Compound & Symmetry & System & Functional & Remark & Result \\
\hline
strontium hafnium aluminum oxide Sr$_3$HfAl$_2$O$_9$ & P$\bar{3}$m1, trigonal & neutral O vacancy (VO) (next to 1 Al and 1 Hf), 45-atom supercell & WC & - & average DOS within approximately ±0.4 eV of the Fermi level 0.440 states/eV per atom \\
Sb$_3$Se$_2$ & R$\bar{3}$m, rhombohedral & - & r2SCAN+D3(BJ)+SOC & - & average DOS within approximately ±0.4 eV of the Fermi level 0.473 states/eV per atom \\
NbRu$_2$Pt intermetallic & P4/mmm, tetragonal & - & r2SCAN+rVV10 & - & average DOS within approximately ±0.4 eV of the Fermi level 0.717 states/eV per atom \\
Sc$_3$Pt$_2$Sn$_3$ intermetallic & P31m, trigonal & neutral Sc vacancy (VSc), 24-atom supercell & r2SCAN+SOC & - & average DOS within approximately ±0.4 eV of the Fermi level 0.427 states/eV per atom \\
Au$_3$Ag$_{12}$Cu intermetallic & P4/mmm, tetragonal & substitutional Pb on the Ag site (PbAg) (site 1 of 5), 1-in-24 replacement & PBEsol+D3(BJ) & - & average DOS within approximately ±0.4 eV of the Fermi level 0.308 states/eV per atom \\
Fe$_3$Co$_2$PtNi$_6$ intermetallic & Pm, monoclinic & - & DFT-PBEsol & - & average DOS within approximately ±0.4 eV of the Fermi level 1.082 states/eV per atom; spin polarization near E$_F$ -44.68 %; maximum site-projected spin moment 2.715 μB; mixing energy relative to FePtNi$_2$ and FeCoNi$_2$ in the Pm structure 6.662 meV/atom \\
MgRh2 & Fd-3m & Ba substituting for Mg, 1 in 8 & DFT-HSE06 & - & average DOS within approximately ±0.4 eV of the Fermi level 0.559 states/eV per atom \\
Rh$_5$CuAl$_4$ intermetallic & P4/mmm, tetragonal & neutral Rh on the Al site (RhAl) (8-fold site), 40-atom supercell & DFT-r2SCAN & - & average DOS within approximately ±0.4 eV of the Fermi level 0.483 states/eV per atom \\
Pd$_5$Ag$_2$Bi intermetallic & C2/m, monoclinic & - & optPBE-vdW & - & average DOS within approximately ±0.4 eV of the Fermi level 0.438 states/eV per atom \\
ZrTa$_2$Ir$_9$ intermetallic & P4/mmm, tetragonal & neutral Ir vacancy (VIr) (site 2 of 4), 24-atom supercell & DFT-HSE06 & - & average DOS within approximately ±0.4 eV of the Fermi level 0.424 states/eV per atom \\
TiRhPtZn intermetallic & I$\bar{4}$m2, tetragonal & substitutional Mn on the Rh site (MnRh), x_Mn = 12.5% & DFT-HSE06 & - & average DOS within approximately ±0.4 eV of the Fermi level 0.304 states/eV per atom; spin polarization near E$_F$ 3.40 %; net magnetic moment of the simulation cell (spin only) 3.018 μB; maximum site-projected spin moment 4.167 μB \\
YRh2GaSi & P4/nmm & neutral Si vacancy, 30-atom cell & DFT-PBEsol & - & average DOS within approximately ±0.4 eV of the Fermi level 0.526 states/eV per atom \\
Ca8PN4 & F-43m & - & v2-sregTM & doubtful: the average over energy may be far from the value at the Fermi level itself, and can even change the other way & average DOS within approximately ±0.4 eV of the Fermi level 0.197 states/eV per atom \\
Ag$_3$Cu$_2$Al$_5$ intermetallic & Cm, monoclinic & - & DFT (LDA) & - & average DOS within approximately ±0.4 eV of the Fermi level 0.273 states/eV per atom \\
CeCd$_3$ intermetallic & I4/mmm, tetragonal & - & SCAN+rVV10 & - & average DOS within approximately ±0.4 eV of the Fermi level 0.730 states/eV per atom; spin polarization near E$_F$ 52.71 %; maximum site-projected spin moment 0.984 μB \\
ZrPdIn$_5$ intermetallic & P4/mmm, tetragonal & substitutional Pt on the Pd site (PtPd), 1-in-4 replacement & DFT-PBEsol & - & average DOS within approximately ±0.4 eV of the Fermi level 0.474 states/eV per atom \\
NbW$_3$S$_2$Se$_6$ & Imm2, orthorhombic & neutral W vacancy (VW) (next to 6 Se), 24-atom supercell & BEEF-vdW & - & average DOS within approximately ±0.4 eV of the Fermi level 0.460 states/eV per atom \\
Pd$_2$Au$_5$Ag intermetallic & Pbam, orthorhombic & - & DFT-r2SCAN & - & average DOS within approximately ±0.4 eV of the Fermi level 0.315 states/eV per atom \\
hafnium niobium carbide HfNbC & Cm, monoclinic & - & DFT-r2SCAN & - & average DOS within approximately ±0.4 eV of the Fermi level 0.626 states/eV per atom; maximum phonon frequency at Γ (simulation cell) 635.8 1/cm \\
Mg$_8$Bi intermetallic & I4/mmm, tetragonal & neutral Mg vacancy (VMg) (next to 2 Bi and 10 Mg), 72-atom supercell & DFT-PBEsol & doubtful & average DOS within approximately ±0.4 eV of the Fermi level 0.405 states/eV per atom \\
RhAu$_2$Bi$_4$ intermetallic & C2/m, monoclinic & neutral Au on the Rh site (AuRh), 28-atom supercell & DFT-r2SCAN & - & average DOS within approximately ±0.4 eV of the Fermi level 0.444 states/eV per atom \\
IrNi$_5$ intermetallic & C2/m, monoclinic & neutral Ir on the Ni site (IrNi) (site 1 of 3), 36-atom supercell & DFT-r2SCAN & - & average DOS within approximately ±0.4 eV of the Fermi level 1.076 states/eV per atom; spin polarization near E$_F$ -55.32 %; net magnetic moment of the simulation cell (spin only) 28.63 μB; maximum site-projected spin moment 0.909 μB \\
CaCuO2 & Cmcm & Se substituting for O (3-fold site), 1 in 16 & DFT-r2SCAN & - & average DOS within approximately ±0.4 eV of the Fermi level 0.205 states/eV per atom \\
Ti3NbN & R-3m & V substituting for Nb, 1 in 7 & DFT (LDA) & - & average DOS within approximately ±0.4 eV of the Fermi level 0.731 states/eV per atom \\